Calculated properties

GeSb2Te4 (space group R3m) was studied in r²SCAN+rVV10, where its cell volume per atom equals 31.3 Å³/atom.

HgZnSSe (space group No. 156) was studied in Stillinger-Weber (force field), where its cell volume per atom equals 23.8 Å³/atom.